Simulation summary

Pd5Se (C2/m) was studied in r2SCAN meta-GGA, where its average volume per atom equals 15.4 Å^3/atom.
A Ga-on-Sn substitution (GaSn) (next to 11 Ag and 1 Sn) in monoclinic Ag8Sn3 (C2/m, #12) (1 in 9) was studied in DFT (PBEsol), where its average DOS within approximately ±0.4 eV of the Fermi level equals 0.295 states/eV per atom.
Within r2SCAN+rVV10, a neutral N vacancy (5-fold site) in Zr2N2O (C2/m) (30-atom cell, from the pure elements) is found to have a formation energy E_f of 4.08 eV.
Within DFT (PBEsol), a tetragonal CeNi2P2(100) slab (I4/mmm, #139) (7.8 Å film) is found to have an average DOS within approximately ±0.2 eV of the Fermi level of 1.589 states/eV per atom, a spin polarization ratio near the Fermi energy of 49.14 % and a maximum local spin moment of 0.726 μ_B.
Within HSE06 hybrid DFT, an orthorhombic Ti2Pd3(110) slab (Cmcm, #63) (8.9 Å film) is found to have a work function φ of 3.94 eV.
A neutral Mo-site vacancy (VMo) (next to 2 Mo and 6 W) in cubic W3Mo5 (Im-3m, #229) (32-atom cell) was studied in DFT (PBEsol), where its average DOS within approximately ±0.4 eV of the Fermi level equals 0.545 states/eV per atom.
A Ca-on-In substitution (CaIn) in 3R-silver indium oxide (1 in 7) was studied in DFT (PBEsol), where its substitution energy equals -1.82 eV.
Within DFT-LDA, a (010) film of IrRhAl4 (about 7 Å thick (on the ordered crystal's own axes), with Co for the outermost Al) is found to have an average DOS within approximately ±0.2 eV of the Fermi level of 1.158 states/eV per atom and a maximum local spin moment of 1.638 μ_B.